DFT results

When Mg2SnGeO6 in R3 is calculated with MACE-MPA-0 (machine-learned potential), the transverse elastic wave velocity in the polycrystal is 3.968 km/s and the Debye temperature derived from elastic moduli is 593.0 K.
When a substitutional nitrogen impurity at the oxygen site (N_O) (3-fold site) in polar orthorhombic hafnium dioxide in Pca21, No. 29 (dopant: N, 6.25%) is calculated with DFT-PBEsol, the cell length a is 5.203 Å, the b-axis length is 5.011 Å, the unit cell dimension c is 5.044 Å, the average distance from the impurity site to the 3 nearest atoms is 2.133 Å and the change in average atomic volume is 0.682 %.
We ran DFT-PBE on a substitutional antimony impurity at the germanium site (Sb_Ge) in Sn2HfGeN4 in Cm, No. 8 (substitution level 1/4) and found that its maximum local spin moment is 0.133 Bohr magnetons.
We ran WC on a (001) slab of Ta2NbSi6 in C222, No. 21 (d_slab = 19.7 Å) and found that its average DOS within approximately ±0.2 eV of the Fermi level is 0.560 states/eV per atom.
When a 2D sheet of vulcanite copper(II) telluride in Pmmn, No. 59 (4L) is calculated with DFT (LDA), the average DOS within approximately ±0.2 eV of the Fermi level is 0.385 states/eV per atom.
We ran DFT-PBE on a (10-10) slab of NiPd in P-3m1, No. 164 (d_slab = 4.7 Å) and found that its total magnetic moment per atom is 0.54 μ_B/atom.
We ran PET-OMat-S (machine-learned potential) on a neutral In vacancy (next to 3 As and 1 Sb) in In2GaAsSb2 in Pmn21 (24-atom cell, from the pure elements) and found that its ΔE_f is 2.68 eV.
We ran DFT-PBE on Mn substituting for V in TiVSi4 in Amm2 (1 in 6) and found that its average DOS within approximately ±0.4 eV of the Fermi level is 0.470 states/eV per atom, its electron spin polarization in an energy window around E_F is -0.72 %, its net magnetic moment of the simulation cell (spin only) is 2.599 Bohr magnetons and its maximum local spin moment is 1.911 Bohr magnetons.